Calculated properties

DFT-PBEsol run on ZrSi2 in Cmcm, antisite disorder, long-range order parameter 0.89, where 1 is ordered and 0 random finished: minimum interatomic distance r_min for Zr-Zr pairs = 2.77 Å, smallest separation between any zirconium atom and its nearest silicon neighbour = 2.53 Å, minimum interatomic distance r_min for Si-Si pairs = 2.31 Å
DFT-PBEsol run on zirconium trialuminide (Al₃Zr) in I4/mmm, no. 139, site-exchange disorder, D0_23 structure, long-range order parameter S = 0.74 (1 = ordered, 0 = random) finished: minimum interatomic distance r_min for Zr-Zr pairs = 2.79 Å, smallest separation between any zirconium atom and its nearest aluminum neighbour = 2.73 Å, minimum interatomic distance r_min for Al-Al pairs = 2.60 Å